Formula; Case; Method; Remark; Result
a free-standing (-111) film of 8 cation layers cut from monoclinic (P21/c) HfO2; with 4 H2O taken up on each face per 44 Å² cell; r2SCAN+rVV10; not checked against measurements; "⟨M–O⟩ bond length of 3-coordinated surface O atoms 2.12 Å; avg. Bader charge of surface O (CN = 3) -1.32 e; ⟨M–O⟩ bond length of 4-coordinated surface O atoms 2.17 Å; avg. Bader charge of surface O (CN = 4) -1.35 e; average bond length of surface OH bonded to 1 metal atom 2.15 Å; mean QTAIM charge of surface OH with 1 nearest-neighbour cation -0.69 e"
unsupported 8-cation-layer ZrO₂ (101) slab cleaved from the tetragonal P42/nmc phase; indexed on a 3.6 × 3.6 × 5.2 Å cell, in-plane lattice relaxed, with areas as cut, bare; r2SCAN+rVV10; not checked against measurements; "⟨M–O⟩ bond length of 3-coordinated surface O atoms 2.21 Å; avg. Bader charge of surface O (CN = 3) -1.34 e; ⟨M–O⟩ bond length of 4-coordinated surface O atoms 2.20 Å; avg. Bader charge of surface O (CN = 4) -1.34 e"
unsupported 8-cation-layer (011) slab cleaved from ferroelectric o-Hf₀.₅Zr₀.₅O₂ (Pca21); polar axis c, Hf and Zr in alternate planes, with 5 H2O taken up on each face per 37 Å² cell; r2SCAN+rVV10; not checked against measurements; "average M–O_3c bond length on the positive polar face 2.08 Å; mean net Bader charge of O coordinated to 3 metal atoms at the positive polar face -1.30 e; average length of the bond from OH to its 1 coordinating metal ion at the positive polar termination 2.12 Å; average Bader charge of OH coordinated to 1 cation on the positively polarized surface -0.69 e; mean metal–OH distance for OH bonded to 2 metal atoms at the positive polar face 2.18 Å; average QTAIM charge of OH with 2 cation neighbors at the surface with positive polarization charge -0.71 e"